## hydroxylated α-cristobalite SiO2(101) (single silanols, 4.9 OH/nm²), reaction O-Zr(C5H5)(NMe2)(OH)* + H2O → O-Zr(C5H5)(OH)2* + HNMe2 (co-reactant's ligand exchange; following O-H* + ZrCp(NMe2)3 → O-Zr(C5H5)(NMe2)2* + HNMe2 and then O-Zr(C5H5)(NMe2)2* + H2O → O-Zr(C5H5)(NMe2)(OH)* + HNMe2; the grafted Zr is bonded to one O of the surface), calculated in a cell of 1.63 square nanometers
HSE06-D3(BJ)//r2SCAN+rVV10 results
remark: not checked against measurements
reactant adsorption energy (negative if bound): -0.72 eV
E_rxn (non-interacting reactants to non-interacting products): -0.51 eV
pre-desorption reaction energy E_rxn (vs. separated reactants): -1.25 eV
energy of desorption of the volatile reaction product: 0.74 eV

## H-terminated Si(100)-(2×1) with one H per dimer atom, reaction Si-H* + Ge2H6 → Si-GeH3* + GeH4 (ligand exchange on a hydrogen-ended surface; GeH3 = germyl), calculated in a cell of 1.18 square nanometers
HSE06-D3(BJ)//r2SCAN+rVV10 with a ωB97M-V cluster correction results
remark: not checked against measurements
reactant adsorption energy (negative if bound): -0.51 eV
E_rxn (non-interacting reactants to non-interacting products): 1.15 eV
pre-desorption reaction energy E_rxn (vs. separated reactants): 0.91 eV
energy of desorption of the volatile reaction product: 0.23 eV

## fluorinated (0001)-oriented alpha-phase Al2O3, fluorine areal density 15.3×10¹⁴ cm⁻², ligand transfer F* + Zn(C2H5)2 → C2H5* + ZnF(C2H5), which hands C2H5 to a top Al atom (originally bonded to 3 O and 3 F), simulation cell with a 1.37 nm² cross-section parallel to the surface
HSE06-D3(BJ)//r2SCAN+rVV10 results
remark: not checked against measurements
adsorption energy before reaction (negative if bound): -0.51 eV
energy of the separated products relative to the separated reactants: 1.83 eV
energy of the adsorbed product state with respect to the separated reactants: 0.99 eV
energy to desorb the gaseous product: 0.84 eV

## Ge(100)-(2×1):OH,H with one OH and one H per dimer and the OH groups aligned along one side of the row, reaction O-H* + SiH2Cl2 → O-SiH2Cl* + HCl (first ligand exchange), cell cross-section 1.28 nm² parallel to the surface
rev-vdW-DF2//r2SCAN+rVV10 results
remark: not checked against measurements
adsorption energy before reaction (negative if bound): -0.64 eV
reaction energy with both reactants and products at infinite separation: -0.30 eV
E(separated products, best site found) − E(separated reactants): -0.39 eV
pre-desorption reaction energy, from separated reactants to adsorbed products: -0.73 eV
desorption energy of the volatile product: 0.42 eV